First-principles data

With rVV10, we obtain for triclinic W2NCl8 in P-1, #2 an electronic density of states near the Fermi level (within about 0.4 eV) of 0.618 states/eV per atom.

With HSE06, we obtain for monoclinic Pd5AuIn6 in P2/m, #10 an electronic density of states near the Fermi level (within about 0.4 eV) of 0.235 states/eV per atom.